* Bi$_2$SrZn (Pnma, #62): r²SCAN+rVV10 resistivity times mean free path along worst axis 349 ×10⁻¹⁶ Ω m²
* C$_{10}$H$_{16}$N$_6$NiO$_6$ (P2$_1$/c, #14): r²SCAN+rVV10 mean Bader basin volume (Ni) 9.0 Å³, mean Bader basin volume (C) 8.4 Å³, mean Bader basin volume (O) 14.7 Å³, mean Bader basin volume (N) 15.5 Å³, mean Bader basin volume (H) 5.3 Å³
* Hf2TaRu5Si2 (P4/mbm): DFT-r2SCAN electrons per atom (filled shells, Si 3p) 2.7, band centre from the Fermi level (filled shells, Si 3p) -5.01 eV
* Fe$_2$GaTi (Fm$\bar{3}$m, #225): DFT-r2SCAN colour CIELAB (L*) 78, colour CIELAB (a*) 2, colour CIELAB (b*) 6, colour CIELAB (C*) 6
* Li4MnTiO6 (C2): r²SCAN+U bulk over shear modulus 1.45, longitudinal sound speed 7.91 km/s, transverse sound speed 4.74 km/s, mean sound speed 5.24 km/s, Debye temperature 763 K, minimum lattice thermal conductivity 2.3 W/(m K)
* Ca2Rh4InGa3 (P-4m2): DFT-r2SCAN states at the Fermi level 0.35 per eV per atom
* Sc2Pd2Al (C2/c): DFT-r2SCAN mean Bader charge (Sc) 1.57 e, mean Bader charge (Pd) -1.94 e, mean Bader charge (Al) 0.75 e
* BaBiSbO6 (P-31c): DFT-r2SCAN bulk over shear modulus 2.32, longitudinal sound speed 4.65 km/s, transverse sound speed 2.43 km/s, mean sound speed 2.72 km/s, Debye temperature 317 K, minimum lattice thermal conductivity 0.81 W/(m K)